First-principles data

[DFT-PBEsol] Ag2 Ge1 Hg1 O1 S1 Te2 (P1), under biaxial strain of -1% in the (001) plane: strain energy = 0.708 meV per atom, mean in-plane stress σ∥ (positive = tensile) = -0.431 GPa
[r2SCAN+D3(BJ)] Hf3 Pt1 S2 Se6 (P2/m), uniaxial strain ∥ [010]: +1%: strain energy = 0.955 meV per atom, uniaxial stress (+ tensile, − compressive) = 1.351 GPa
[PET-OMAD-S (machine-learned potential)] chalcopyrite AgInS₂, under biaxial strain of +0.75% in the (001) plane: strain energy = 0.341 meV per atom, mean in-plane stress σ∥ (positive = tensile) = 0.304 GPa
[MACE-MPA-0 (machine-learned potential)] La1 Mn2 N1 Si2 (Cmmm), uniaxial strain ∥ [100]: -0.5%: strain energy = 0.271 meV per atom, uniaxial stress (+ tensile, − compressive) = -1.237 GPa
[r2SCAN+D3(BJ)] I7 Nb3 Te1 (P3m1), uniaxial strain ∥ [112̄0]: +1.6%: strain energy = 1.872 meV per atom, uniaxial stress (+ tensile, − compressive) = 1.208 GPa
[DFT-r2SCAN] Pb5 S1 Se4 (C2/m), under biaxial strain of -1% in the (001) plane: strain energy = 1.915 meV per atom, mean in-plane stress σ∥ (positive = tensile) = -1.042 GPa
[SevenNet-0 (machine-learned potential)] Se1 Ti1 (Pnma), under biaxial strain of -1.2% in the (001) plane: strain energy = 2.027 meV per atom, mean in-plane stress σ∥ (positive = tensile) = -1.552 GPa
[DFT-r2SCAN] Li14P2N6O3 (P-3), -2.4% biaxial strain in the (0001) plane: strain energy = 8.119 meV per atom, mean in-plane stress σ∥ (positive = tensile) = -5.779 GPa
[SevenNet-l3i5 (machine-learned potential)] hexagonal YSi₂, +2% strain along [0001], no Poisson relaxation: strain energy = 3.229 meV per atom, uniaxial stress (+ tensile, − compressive) = 2.641 GPa
[PET-OMat-S (machine-learned potential)] Nb3 W5 (Im3̄m), under biaxial strain of -3.6% in the (001) plane, other dimensions fixed: strain energy = 84.88 meV per atom, mean in-plane stress σ∥ (positive = tensile) = -24.59 GPa
[PET-OMat-S (machine-learned potential)] W (Fd3̄m), under biaxial strain of +0.75% in the (001) plane: strain energy = 1.464 meV per atom, mean in-plane stress σ∥ (positive = tensile) = 1.800 GPa
[PET-OMat-S (machine-learned potential)] SnGeS3, sheet, +1% biaxial strain in its plane: strain energy = 0.678 meV per atom, average in-plane stress (tensile positive) = 0.290 N/m
[MACE-MPA-0 (machine-learned potential)] Cd1 Mg4 Se8 Zn3 (C2), uniaxial strain ∥ [001]: +1.5%: strain energy = 0.926 meV per atom, uniaxial stress (+ tensile, − compressive) = 0.753 GPa
[DFT-r2SCAN] Pd2 W3 (I4/mmm), under biaxial strain of +3% in the (110) plane (remark: doubtful): strain energy = 8.206 meV per atom
[DFT-PBEsol] Fe14CoCd (Cmmm), +1.2% biaxial strain in the (001) plane (remark: doubtful): strain energy = 3.144 meV per atom
[rVV10] MgMnSi (P4/nmm), -1.2% uniaxial strain along [001]: strain energy = 0.998 meV per atom, uniaxial stress (+ tensile, − compressive) = -1.747 GPa